According to HSE06, C26H16N8O2 in P-1, triclinic has a theoretical direct gap Eg^dir of 0.92 eV and a bandgap calculated with spin–orbit coupling (SOC) of 0.86 eV.
According to HSE06, SrPuNbO6 in P-31c, trigonal has a theoretical direct gap Eg^dir of 3.20 eV.
At the HSE06 level, CaZnOSe in P6_3mc, hexagonal shows a theoretical direct gap Eg^dir of 3.25 eV, a bandgap calculated with spin–orbit coupling (SOC) of 3.11 eV and a theoretical spin-orbit-corrected direct band-gap energy of 3.11 eV.
At the HSE06 level, Ni5Sb(PO4)6 in R3, rhombohedral shows a theoretical direct gap Eg^dir of 0.88 eV and a bandgap calculated with spin–orbit coupling (SOC) of 0.87 eV.